First-principles data

We ran DFT-r2SCAN on Pd at an interstitial site in hexagonal lanthanum(III) oxide (space group P-3m1, #164) and found that its Pd–O nearest-neighbour bond length for charge +4 is 2.09 angstrom, its Pd–O nearest-neighbour bond length for charge +3 is 2.11 angstrom, its Pd–O nearest-neighbour bond length for charge +2 is 2.06 angstrom, its Pd–O nearest-neighbour bond length for charge +1 is 2.29 angstrom and its Pd–O nearest-neighbour bond length for charge 0 is 2.09 angstrom.
We ran scalar-relativistic MP2 on an isolated Mg⁰–Mg⁰ atom pair (lowest electronic state found, unrestricted calculation) (remark: unlike r2SCAN's) and found that its difference between the numbers of majority- and minority-spin electrons at 2 Å is 0.00.
When the etch step (*O)2(*S)SiF + H(g) → (*O)(*S)SiF• + *OH (H• breaking the Si-O back bond, from the O side; S in place of one of the site's O neighbours) on OH-covered SiO2 (101) surface (α-cristobalite model) with 4.9 (Si-O)3Si-OH groups per nm² (A = 1.63 nm² per surface cell) is calculated with transition-state theory on ωB97M-V//r2SCAN+rVV10 (remark: r2SCAN+rVV10 missed its lab check on barriers; a lower path may exist; semilocal DFT tends to lower or remove radicals' barriers), the log10 r (r in s⁻¹ per free site) from the gas phase at 1 Torr, 25 °C is -25.4, the log10 r (r in s⁻¹ per free site) from the gas phase at 1 Torr, 250 °C is -12.2 and the log10 r (r in s⁻¹ per free site) from the gas phase at 1 Torr, 600 °C is -5.3.
We ran PBEsol ΔSCF on r2SCAN+rVV10 geometries on a surface Hf atom (bonded to 6 O; 0.8 Å below the adsorbate-free surface's top heavy atom) beside intact adsorbed acetic acid on bare m-HfO2(001) surface (at a coverage of 0.95/nm²) (remark: its lab check passed, but had no case like this; the surface is metastable, as it has a lower form; at best metastable, as a reacted form is lower; a bond of the surface opens; less sure for a transition metal in a compound) and found that its hafnium 4f7/2 core-electron binding energy shift (ΔCEBE) from the same level in the substrate is 0.18 eV.